DFT results

compound	space group	theory	result
AgZn2Ga3	Fddd	r2SCAN	unscreened plasma energy of free electrons 7.45 eV; least unscreened plasma energy over polarisations 6.00 eV; lowest plasmon 12.77 eV; plasmonic quality −ε1/ε2 at 633 nm 0.72; sunlight absorbed by an opaque piece 22 %; daylight through a 10 nm film 12 %
Au8Cu4La	I4/mmm	r2SCAN	unscreened plasma energy of free electrons 4.72 eV; least unscreened plasma energy over polarisations 3.98 eV; plasmonic quality −ε1/ε2 at 633 nm 0.82; sunlight absorbed by an opaque piece 31 %; daylight through a 10 nm film 33 %; width of hyperbolic range 0.00 eV
YRu2Al2B	P4/mmm	r2SCAN	unscreened plasma energy of free electrons 3.91 eV; least unscreened plasma energy over polarisations 3.74 eV; lowest plasmon 7.16 eV; sunlight absorbed by an opaque piece 51 %; daylight through a 10 nm film 41 %; width of hyperbolic range 0.00 eV
Ba6FGa2N	Fm-3m	r2SCAN+rVV10	unscreened plasma energy of free electrons 2.29 eV; lowest plasmon 6.67 eV; sunlight absorbed by an opaque piece 58 %; daylight through a 10 nm film 44 %; mean interband ε2 from 800 to 2500 nm 12
CuLu3Ru2	P4/mmm	r2SCAN	unscreened plasma energy of free electrons 4.97 eV; least unscreened plasma energy over polarisations 4.43 eV; lowest plasmon 12.35 eV; plasmonic quality −ε1/ε2 at 633 nm 0.01; sunlight absorbed by an opaque piece 41 %; daylight through a 10 nm film 30 %
Ag2InSc2	P4/mbm	r2SCAN	unscreened plasma energy of free electrons 3.84 eV; least unscreened plasma energy over polarisations 2.65 eV; lowest plasmon 11.81 eV; plasmonic quality −ε1/ε2 at 633 nm 0.02; sunlight absorbed by an opaque piece 41 %; daylight through a 10 nm film 26 %
Ir6ScZr	P4/mmm	r2SCAN	unscreened plasma energy of free electrons 5.95 eV; least unscreened plasma energy over polarisations 5.69 eV; lowest plasmon 13.32 eV; plasmonic quality −ε1/ε2 at 633 nm 0.12; sunlight absorbed by an opaque piece 35 %; daylight through a 10 nm film 20 %
Au2CaGa2	P4/nmm	r2SCAN	unscreened plasma energy of free electrons 5.46 eV; least unscreened plasma energy over polarisations 3.24 eV; lowest plasmon 11.23 eV; plasmonic quality −ε1/ε2 at 633 nm 0.75; sunlight absorbed by an opaque piece 28 %; daylight through a 10 nm film 27 %
GeIrLa	P213	r2SCAN	unscreened plasma energy of free electrons 2.70 eV; lowest plasmon 13.94 eV; sunlight absorbed by an opaque piece 48 %; daylight through a 10 nm film 24 %; mean interband ε2 from 800 to 2500 nm 24
AgIn2Ir2La5	P4/mbm	r2SCAN	unscreened plasma energy of free electrons 2.42 eV; least unscreened plasma energy over polarisations 1.74 eV; lowest plasmon 11.70 eV; plasmonic quality −ε1/ε2 at 633 nm 0.15; sunlight absorbed by an opaque piece 42 %; daylight through a 10 nm film 29 %
AuMoV2	P4/nmm	r2SCAN	unscreened plasma energy of free electrons 3.29 eV; lowest plasmon 11.17 eV; plasmonic quality −ε1/ε2 at 633 nm 0.24; sunlight absorbed by an opaque piece 35 %; daylight through a 10 nm film 14 %; width of hyperbolic range 0.00 eV
CePt5	P6/mmm	r2SCAN	unscreened plasma energy of free electrons 4.30 eV; least unscreened plasma energy over polarisations 3.58 eV; plasmonic quality −ε1/ε2 at 633 nm 0.28; sunlight absorbed by an opaque piece 34 %; daylight through a 10 nm film 17 %; mean interband ε2 from 800 to 2500 nm 44
HfIn2Pd3	Cmmm	r2SCAN	unscreened plasma energy of free electrons 3.75 eV; least unscreened plasma energy over polarisations 2.75 eV; lowest plasmon 12.37 eV; plasmonic quality −ε1/ε2 at 633 nm 0.02; sunlight absorbed by an opaque piece 43 %; daylight through a 10 nm film 27 %
Al6Au2Ba2Si3	I4mm	r2SCAN	unscreened plasma energy of free electrons 3.13 eV; least unscreened plasma energy over polarisations 1.79 eV; lowest plasmon 13.01 eV; sunlight absorbed by an opaque piece 42 %; daylight through a 10 nm film 19 %; width of hyperbolic range 0.00 eV
Au2CuLa8	C2/m	r2SCAN	unscreened plasma energy of free electrons 2.48 eV; least unscreened plasma energy over polarisations 2.24 eV; lowest plasmon 10.87 eV; plasmonic quality −ε1/ε2 at 633 nm 0.55; sunlight absorbed by an opaque piece 33 %; daylight through a 10 nm film 22 %
YMgGaGe2	P3m1	r2SCAN	unscreened plasma energy of free electrons 1.77 eV; least unscreened plasma energy over polarisations 1.65 eV; lowest plasmon 14.75 eV; sunlight absorbed by an opaque piece 50 %; daylight through a 10 nm film 23 %; width of hyperbolic range 0.00 eV